Calculated properties

| compound | space group | case | method | remark | result |
|---|---|---|---|---|---|
| Y3Ir2Pd | No. 65 | neutral Pd antisite on the Ir site (Pd_Ir), calculated in a cell of 24 atoms | DFT-LDA | - | DOS within ~0.4 eV of EF 0.483 states/eV per atom |
| In5GaSb6 | No. 8 | As atom occupying a Sb lattice site (As_Sb) (site 4 of 6), 1/18 substitution | r2SCAN meta-GGA | - | calculated occupied-unoccupied gap 0.000 eV |
| Pt4S4Se3Te | No. 156 | neutral interstitial H (H_i), calculated in a cell of 36 atoms | HSEsol | - | DOS within ~0.4 eV of EF 0.181 states/eV per atom |
| SrAuZn2Ga | Fmm2 | - | GGA-PBEsol | - | V/N 20.2 Å³ per atom |
| Cs2BaSn2S4 | C2/m | - | PET-OMAD-S (machine-learned potential) | - | V/N 32.4 Å³ per atom |
| NiAg7 | No. 225 | Cu atom occupying an Ag lattice site (Cu_Ag) (next to 12 Ag), 1/28 substitution | GGA-PBEsol | - | substitution energy 0.22 eV |
| RbAlO2(110) | No. 122 | 7.9 Å thin film | HSE06 hybrid DFT | - | calculated E_gap 4.30 eV |
| ZrTaS2Te2 | P3m1 | - | r2SCAN meta-GGA | - | DOS within ~0.4 eV of EF 0.450 states/eV per atom |
| Zr4PtGa3 | No. 25 | Au atom occupying a Pt lattice site (Au_Pt), 1/4 substitution | optB86b-vdW | - | DOS within ~0.4 eV of EF 0.735 states/eV per atom |
| Hf3RhCo2 | No. 65 | - | SG4 | - | V/N 15.7 Å³ per atom |
| Ni3S2 | R32 | (0001) surface, 4.7 Å film | PET-OMat-S (machine-learned potential) | - | γ_surf 1.15 J/m2 |
| SrCuAs | P-6m2 | (11-20) surface, 4.2 Å film | r2SCAN meta-GGA | - | conduction band minimum below the vacuum level 2.53 eV |
| InAl3AsSb3 | No. 1 | - | r2SCAN meta-GGA | - | calculated widest DOS gap near the Fermi level EF 0.745 eV; calculated occupied-unoccupied gap 0.745 eV |
| VTaCSe2 | No. 156 | nanosheet, 1 ML | MS-PBEl | doubtful | electron work function 4.72 eV |
| Na3CoO2 | No. 136 | - | GGA-PBEsol | - | heat of formation -1.08 eV/atom |
| WMo2O8 | - | neutral missing Mo atom (v_Mo) in a sheet, calculated in a cell of 33 atoms | r2SCAN meta-GGA | doubtful: the cell's symmetry or starting geometry may have kept it from a lower structure | vertical height h between the lowest and highest atoms 6.972 angstrom; avg. 1NN radial relaxation around the defect (+ outward, − inward) 0.011 angstrom; maximum atomic displacement in the host lattice 0.250 angstrom |